Calculated properties

Crystal & Space group & Case & Method & Remark & Result \\
\hline
ordered InCl$_{0.5}$Br$_{0.5}$ & Amm2 & nanosheet, 2L & rev-vdW-DF2 & - & mean distance to the closest neighbouring atom 2.941 Å; thickness d from the bottommost to the topmost atom 9.620 Å; average spacing between adjacent layers 6.135 Å \\
Ruddlesden-Popper Ba$_{2}$SnO$_{4}$ (001) surface & - & 19.8 Å thick layer & LDA & - & mean distance to the closest neighbouring atom 2.221 Å; separation of the film's two opposite outermost atomic planes 17.18 Å; shortest interatomic distance d$_{min}$ 2.022 Å \\
Hf$_{4}$PtCd & - & (100)-oriented slab, film thickness ca. 12 Å, Miller indices {001} in the underlying tetragonal lattice, Zr substitution at the outermost Hf positions & PBE & - & mean distance to the closest neighbouring atom 2.877 Å; thickness d from the bottommost to the topmost atom 9.476 Å; first-neighbor distance from a substitutional site to the film's host atoms 2.946 Å \\
Fe (001) surface & Fm$\bar{3}$m & 13.6 Å thick layer & PBEsol & doubtful & mean distance to the closest neighbouring atom 2.406 Å; separation of the film's two opposite outermost atomic planes 12.64 Å; shortest interatomic distance d$_{min}$ 2.406 Å \\
ordered GeSe$_{0.25}$S$_{0.75}$ & - & nanosheet & PBEsol & - & mean distance to the closest neighbouring atom 2.403 Å; thickness d from the bottommost to the topmost atom 2.507 Å; a-axis length 7.600 Å; lattice constant b 8.042 Å; average nearest-neighbor distance around Se (CN = 3) 2.596 Å; average nearest-neighbor distance around S (CN = 3) 2.472 Å \\
NaYBi & I4/mmm & (100) surface, 6.7 Å film & PBE & - & mean distance to the closest neighbouring atom 3.203 Å; separation of the film's two opposite outermost atomic planes 6.051 Å; shortest interatomic distance d$_{min}$ 3.008 Å \\
Mg$_{3}$Li$_{2}$Au (10$\bar{1}$0) surface & P$\bar{3}$m1 & 8.0 Å thick layer & PBEsol & - & mean distance to the closest neighbouring atom 2.767 Å; separation of the film's two opposite outermost atomic planes 7.010 Å; shortest interatomic distance d$_{min}$ 2.690 Å \\
Si$_{2}$Ge$_{2}$H & - & nanosheet, Br substitution at the outermost H sites & r2SCAN & - & mean distance to the closest neighbouring atom 2.353 Å; thickness d from the bottommost to the topmost atom 15.03 Å; first-neighbor distance from a substitutional site to the film's host atoms 2.311 Å \\
TiMoN$_{2}$ (11$\bar{2}$0) surface & P$\bar{6}$m2 & 5.7 Å thick layer & LDA & - & mean distance to the closest neighbouring atom 1.992 Å; separation of the film's two opposite outermost atomic planes 4.236 Å; shortest interatomic distance d$_{min}$ 1.920 Å \\
In$_{2}$PBi (11$\bar{2}$0) surface & R3m & 8.8 Å thick layer & PBEsol & - & mean distance to the closest neighbouring atom 2.631 Å; separation of the film's two opposite outermost atomic planes 7.962 Å; shortest interatomic distance d$_{min}$ 2.539 Å \\
FePtSi$_{2}$ (001) surface & P2$_{1}$ & 9.3 Å thick layer & PBEsol & doubtful & mean distance to the closest neighbouring atom 2.315 Å; separation of the film's two opposite outermost atomic planes 8.202 Å; shortest interatomic distance d$_{min}$ 2.245 Å \\
MgCdSSe & P3m1 & (11-20) surface, 12.5 Å film & PBEsol & - & mean distance to the closest neighbouring atom 2.468 Å; separation of the film's two opposite outermost atomic planes 10.89 Å; shortest interatomic distance d$_{min}$ 2.369 Å \\
TiNb$_{2}$MoN$_{4}$ (11$\bar{2}$0) surface & P$\bar{6}$m2 & 5.8 Å thick layer & PBE & - & mean distance to the closest neighbouring atom 2.057 Å; separation of the film's two opposite outermost atomic planes 4.130 Å; shortest interatomic distance d$_{min}$ 1.954 Å \\
Ag$_{2}$Cd (001) surface & Immm & 4.5 Å thick layer & PBE & - & mean distance to the closest neighbouring atom 2.927 Å; separation of the film's two opposite outermost atomic planes 2.914 Å; shortest interatomic distance d$_{min}$ 2.914 Å \\
CoPd & R-3m & (10-10) surface, 5.3 Å film & PBEsol & - & mean distance to the closest neighbouring atom 2.451 Å; separation of the film's two opposite outermost atomic planes 4.626 Å; shortest interatomic distance d$_{min}$ 2.363 Å \\
InBP$_{2}$ (11$\bar{2}$0) surface & P3m1 & 7.2 Å thick layer & r2SCAN & - & mean distance to the closest neighbouring atom 2.089 Å; separation of the film's two opposite outermost atomic planes 6.343 Å; shortest interatomic distance d$_{min}$ 1.901 Å \\
Zr$_{2}$TaC$_{2}$N (001) surface & I4/mmm & 6.8 Å thick layer & r2SCAN & - & mean distance to the closest neighbouring atom 2.198 Å; separation of the film's two opposite outermost atomic planes 4.472 Å; shortest interatomic distance d$_{min}$ 2.160 Å \\
Pb$_{4}$C$_{3}$Ge (11$\bar{2}$0) surface & P3m1 & 3.9 Å thick layer & PBE & - & mean distance to the closest neighbouring atom 2.267 Å; separation of the film's two opposite outermost atomic planes 3.497 Å; shortest interatomic distance d$_{min}$ 2.194 Å \\
BiTaO$_{4}$ (110) surface & I4$_{1}$/amd & 10.6 Å thick layer & PBE & - & mean distance to the closest neighbouring atom 1.937 Å; separation of the film's two opposite outermost atomic planes 9.962 Å; shortest interatomic distance d$_{min}$ 1.843 Å \\
2H-WSSe & P63mc & sheet, 3 layers & r2SCAN+D3(BJ) & - & mean distance to the closest neighbouring atom 2.450 Å; thickness d from the bottommost to the topmost atom 16.01 Å; average spacing between adjacent layers 6.391 Å \\
rock-salt BaS & Fm-3m & (110) surface, 6.7 Å film & PBEsol & - & mean distance to the closest neighbouring atom 3.108 Å; separation of the film's two opposite outermost atomic planes 4.323 Å; shortest interatomic distance d$_{min}$ 3.096 Å \\
wurtzite AlP (10$\bar{1}$0) surface & P6$_{3}$mc & 13.4 Å thick layer & PBEsol & - & mean distance to the closest neighbouring atom 2.336 Å; separation of the film's two opposite outermost atomic planes 11.58 Å; shortest interatomic distance d$_{min}$ 2.257 Å \\
MnGa & - & (110)-oriented slab, approx. thickness: 9 Å, orientation: {100} (parent cubic basis), substitution: Al for outermost Ga & LDA & - & mean distance to the closest neighbouring atom 2.525 Å; thickness d from the bottommost to the topmost atom 7.720 Å; first-neighbor distance from a substitutional site to the film's host atoms 2.570 Å \\
Hf$_{2}$Au (001) surface & I4/mmm & 17.3 Å thick layer & PBEsol & - & mean distance to the closest neighbouring atom 2.923 Å; separation of the film's two opposite outermost atomic planes 15.13 Å; shortest interatomic distance d$_{min}$ 2.913 Å \\
CoNiGeSi (010) surface & Pmc2$_{1}$ & 17.4 Å thick layer & PBEsol & - & mean distance to the closest neighbouring atom 2.264 Å; separation of the film's two opposite outermost atomic planes 16.20 Å; shortest interatomic distance d$_{min}$ 2.192 Å \\
FeB-type HfSi (001) surface & Pnma & 10.5 Å thick layer & PBE & - & mean distance to the closest neighbouring atom 2.565 Å; separation of the film's two opposite outermost atomic planes 9.513 Å; shortest interatomic distance d$_{min}$ 2.425 Å \\
Ag & - & (10$\bar{1}$0)-oriented slab, ca. 10 Å thick, outermost silver exchanged for gold & PBEsol & - & mean distance to the closest neighbouring atom 2.816 Å; thickness d from the bottommost to the topmost atom 8.029 Å; first-neighbor distance from a substitutional site to the film's host atoms 2.805 Å \\
In$_{6}$SbAs$_{2}$P$_{3}$ (10$\bar{1}$0) surface & P31m & 6.5 Å thick layer & r2SCAN & - & mean distance to the closest neighbouring atom 2.570 Å; separation of the film's two opposite outermost atomic planes 4.846 Å; shortest interatomic distance d$_{min}$ 2.499 Å \\
3R-MoS2 & R3m & sheet, 4 layers & PBE+D3(BJ) & - & mean distance to the closest neighbouring atom 2.400 Å; thickness d from the bottommost to the topmost atom 21.17 Å; average spacing between adjacent layers 6.013 Å \\
Si$_{2}$CGe (100) surface & Pmn2$_{1}$ & 8.5 Å thick layer & PBEsol & - & mean distance to the closest neighbouring atom 1.992 Å; separation of the film's two opposite outermost atomic planes 8.096 Å; shortest interatomic distance d$_{min}$ 1.801 Å \\
CdIn$_{2}$Se$_{4}$ (101) surface & I$\bar{4}$2m & 15.9 Å thick layer & PBE & - & mean distance to the closest neighbouring atom 2.593 Å; separation of the film's two opposite outermost atomic planes 14.96 Å; shortest interatomic distance d$_{min}$ 2.490 Å \\
CuAl$_{3}$ (010) surface & C2/m & 8.4 Å thick layer & PBEsol & - & mean distance to the closest neighbouring atom 2.586 Å; separation of the film's two opposite outermost atomic planes 6.878 Å; shortest interatomic distance d$_{min}$ 2.474 Å \\